First-principles data

We ran r2SCAN on HSE06 geometries on N incorporated on the O sublattice adjacent to Ti incorporated on the Zr sublattice in monoclinic ZrO$_{2}$ in P2$_{1}$/c, no. 14 (charge +2, spin 1/2, on the O site with 3 Zr at a mean 2.09 Å, about C1 symmetry, nucleus: Zr with 7 O at 2.02 to 2.29 Å, 3.07 Å from the atom with the most spin) (remark: hardly checked against measurements for such a metal; the isotropic part lacks core polarization; in a test radical the isotropic part was over 25% off the all-electron value) and found that its axial hyperfine parameter b of ⁹¹Zr (defined by A∥ = a + 2b) is -3.08 MHz.